DFT results

formula; case; theory; remark; result
dimerized Ge(100)-(2×1), θ(H) = 1 ML, one H on every dimer atom; reaction Ge-H* + Hf(NEtMe)4 → Ge-NEtMe* + HfH(NEtMe)3 (ligand's swap with surface hydrogen), lateral cell area of 1.28 nm²; RPBE//r2SCAN+rVV10; "not checked against measurements; crowded by its periodic images"; "highest minimum-to-saddle barrier 1.78 eV; apparent barrier referenced to separated reactants 2.43 eV; activation energy of the reverse step, largest rise from a minimum to a saddle 0.13 eV"
(10-10) face of α-quartz SiO2 carrying 7.6 vicinal silanol groups per nm²; etch step (*O)3Si(OH) + H2O(g) → (*O)2Si(OH)2 + *OH (H2O breaking the Si-O back bond, with a neighbouring group of the surface as the proton's relay), 1.31 nm² slab model; r2SCAN+rVV10; this method missed its lab check on barriers; "activation energy from the adsorbed state 2.46 eV; ΔE‡ measured from the separated reactants 1.80 eV; reverse activation energy 0.50 eV"